Computed values

| crystal | functional | remark | ΔEr (each adsorbed species calculated separately) [eV] |
|---|---|---|---|
| reaction Hf(CH3)(NH3)Cp2* → Hf(NH3)Cp2* + CH3* on Hf/N-terminated HfN(100) | r²SCAN+rVV10//rev-vdW-DF2 | this method puts whole depositions too far uphill | -1.61 |